Computed values

| Compound | Space group | System | Theory | Remark | Result |
|---|---|---|---|---|---|
| beta-Ga2O3 | C2/m | C on O's site next to interstitial H, on the O site with 3 Ga neighbours at a mean 1.91 Å, net spin 1 μB at charge +2 and 0 μB at charge +1, in a metastable form at charge +1 | DD-r²SCAN | it has rearranged away from the named sites; one charge is never the lowest (negative U); such barriers missed their lab check, and real ones can be far lower | classical electron capture barrier at charge +2 from the configuration coordinate diagram 0.09 eV; Marcus-theory energy barrier to electron capture, initial charge +2 0.11 eV |
| 4H-SiC | - | C_{Si}-Mg_{Si} associate, first defect on the hexagonal (h) and second on the cubic (k) Si site, net magnetic moment 3 μB when the charge is +1 and 2 μB when it is 0 | HISS | the spin is unsure; such barriers missed their lab check, and real ones can be far lower | classical activation energy for hole capture at charge 0, from the CC diagram 0.01 eV; Marcus barrier height for hole trapping at the defect with charge 0 0.00 eV |
| monoclinic ZnGaInO4 | P2/m, no. 10 | Sn_{In}-V_{Zn} associate, cation-ordered structure, In site coordinated by 6 O, average distance 2.19 Å, total magnetic moment 1 μB for q = 0 and 0 μB for q = -1 | DD-r²SCAN | one charge is never the lowest (negative U); the carrier changes its orbital on the way; from an extrapolated curve; such barriers missed their lab check, and real ones can be far lower | classical activation energy for hole capture at charge -1, from the CC diagram 0.02 eV |
| baddeleyite (ZrO2) | - | Mn_{Zr}, total magnetic moment 4 μB for q = +1 and 3 μB for q = 0 | r2SCAN | the spin is unsure; such barriers missed their lab check, and real ones can be far lower | classical electron capture barrier at charge +1 from the configuration coordinate diagram 2.49 eV |
| orthorhombic HfO2 | Pca21, no. 29 | Zr_{Hf}, total magnetic moment 0 μB for q = 0 and 1 μB for q = -1 | HSE06 | from an extrapolated curve; such barriers missed their lab check, and real ones can be far lower | classical electron capture barrier at charge 0 from the configuration coordinate diagram 0.05 eV; Marcus-theory energy barrier to electron capture, initial charge 0 0.06 eV |
| HfZrO4 | Pc | N on O's site, on the O site with 1 Hf + 2 Zr neighbours at a mean 2.11 Å, net spin 0 μB at charge +3 and 1 μB at charge +2, in a metastable form at charge +2 | HISS | it has rearranged away from the named sites; a lower electronic state was found; the carrier changes its orbital on the way; one vibration describes it poorly; from an extrapolated curve; such barriers missed their lab check, and real ones can be far lower | classical electron capture barrier at charge +3 from the configuration coordinate diagram 0.01 eV |
| diamond cubic Si | Fd-3m, no. 227 | Sb_{Si}-Si_{i} associate, total magnetic moment 1 μB for q = 0 and 0 μB for q = -1 | HISS | it has rearranged away from the named sites; such barriers missed their lab check, and real ones can be far lower | classical electron capture barrier at charge 0 from the configuration coordinate diagram 1.20 eV; Marcus-theory energy barrier to electron capture, initial charge 0 0.53 eV |
| w-AlN | - | Tc_{Al}, M_tot = 4 μ_B at q = 0, M_tot = 5 μ_B at q = -1, metastable state at q = 0 | DD-r²SCAN | such barriers missed their lab check, and real ones can be far lower | classical electron capture barrier at charge 0 from the configuration coordinate diagram 0.83 eV; Marcus-theory energy barrier to electron capture, initial charge 0 0.84 eV; Marcus barrier height for hole trapping at the defect with charge -1 2.35 eV |